Computed values

Within r²SCAN+D3(BJ), rhombohedral VSe₂ in R3m, no. 160 (with the lattice vectors of TaSe₂) is found to have a mean density of states in a window of roughly ±0.2 eV centred on EF of 0.348 states/eV per atom, a spin polarization ratio near the Fermi energy of 85.57 % and a highest spin magnetic moment among all atomic sites of 1.343 μ_B. Within rMS-RPBEl, tetragonal V₂Pt₃Zn in P4/mmm, no. 123 (+1.6% biaxial strain parallel to (110), zero out-of-plane strain) is found to have a mean density of states in a window of roughly ±0.2 eV centred on EF of 0.586 states/eV per atom. Sc2FeTl4Sn2 in I4/mmm (on the lattice of Sc2FeAl4Sn2) was studied in DFT (PBEsol), where its mean density of states in a window of roughly ±0.2 eV centred on EF equals 0.400 states/eV per atom, its stiffness matrix element C11 equals 245.1 GPa, its stiffness matrix element C12 equals 116.9 GPa, its stiffness matrix element C13 equals 147.4 GPa, its stiffness matrix element C33 equals 305.4 GPa and its stiffness matrix element C44 equals -103.9 GPa. Within hybrid DFT (HSE06), monoclinic CdAsP in C2, no. 5 (P = 1 GPa) is found to have a mean density of states in a window of roughly ±0.2 eV centred on EF of 0.238 states/eV per atom.